DFT-r2SCAN gives SrCaYBiO6 in P-1, triclinic a G-modulus of 68 GPa and an E-modulus of 175 GPa.
DFT-r2SCAN predicts that TiWNi6 in Pmm2, orthorhombic has a G-modulus of 90 GPa and an E-modulus of 241 GPa.
r²SCAN+rVV10 predicts that Hg3SeS2 in C2, monoclinic has a G-modulus of 14 GPa and an E-modulus of 36 GPa.
DFT-r2SCAN predicts that Zr6ON2 in Pnnm has a G-modulus of 93 GPa and an E-modulus of 235 GPa.
DFT-r2SCAN predicts that Co4ZnGa11 in P2/m has a G-modulus of 67 GPa and an E-modulus of 169 GPa.
r²SCAN+U predicts that FeAlTiO5 in C2/m has a G-modulus of 85 GPa and an E-modulus of 224 GPa.
r²SCAN+rVV10 gives Sr4PbAs4 in P-43n, cubic a G-modulus of 21 GPa and an E-modulus of 55 GPa.
DFT-r2SCAN gives ScFeB4 in Pbam, orthorhombic a G-modulus of 208 GPa and an E-modulus of 484 GPa.
r²SCAN+rVV10 gives Rh2NbGa in I4/mmm, tetragonal a G-modulus of 80 GPa and an E-modulus of 216 GPa.
DFT-r2SCAN predicts that K9Y3Si12O32F2 in P-1, triclinic has a G-modulus of 34 GPa and an E-modulus of 86 GPa.
r²SCAN+rVV10 predicts that Ba3Au3Zn in Cmcm, orthorhombic has a G-modulus of 13 GPa and an E-modulus of 36 GPa.
DFT-r2SCAN predicts that Er2CuGa in P4/mmm has a G-modulus of 43 GPa and an E-modulus of 108 GPa.